DFT results

(1 0 1) tetragonal CrIr surface [P4/mmm], film 10.7 angstroms in thickness
functional: WC
remark: doubtful
magnetic moment: 0.15 Bohr magnetons per atom

trigonal Co₃AgCu₂ [P3m1]
functional: optB88-vdW
magnetic moment: 0.79 Bohr magnetons per atom

(1 0 0) tetragonal Ba₂CrO₃F surface [P4/nmm], film 5.9 angstroms in thickness
functional: r²SCAN+rVV10
magnetic moment: 0.43 Bohr magnetons per atom

(101̄0) hexagonal U₂Co₃Si surface [P6₃/mmc], film 4.4 angstroms in thickness
functional: LDA
magnetic moment: 0.51 Bohr magnetons per atom

tetragonal Fe₄CoSi [P4/mmm]
functional: HISS
magnetic moment: 2.13 Bohr magnetons per atom

tetragonal EuHCl (europium hydride chloride) [P4/nmm]
functional: LDA+U
magnetic moment: 2.33 Bohr magnetons per atom

monoclinic FeTaTe₃ [P2₁/m], 2D form, layer count 2
functional: LDA
magnetic moment: 0.35 Bohr magnetons per atom

(101̄1) rhombohedral Cr₂Pd₂C surface [R3̄m], film 7.2 angstroms in thickness
functional: r2SCAN
remark: doubtful
magnetic moment: 0.34 Bohr magnetons per atom